Calculated properties

## conversion of Al(CH₃)* + H* to Al* + CH₄* over Al₃Ti(110) with Al termination
r2SCAN+rVV10//rev-vdW-DF2 results
remark: this method puts whole depositions too far uphill
reaction energy (each species adsorbed separately): 0.12 eV

## clean NiSi(010) surface (indexed in Pnma with b as the shortest axis), C atom (in C3H9Si; bonded to 3 H and Si; one of 3 alike) of reacted SiMe3Cl (split into C3H9Si (on Si) and Cl (on Si)), coverage 0.89 × 10¹⁴ cm⁻²
PBEsol ΔSCF on r2SCAN+rVV10 geometries results
remark: not checked against measurements; the thin slab distorts; the surface is metastable, as it has a lower form; other products may be lower
core-level C 1s binding-energy shift (relative to C bonded to 3 H and Si in gaseous SiMe3Cl, after adding the adsorbate-free surface's work function): -1.84 eV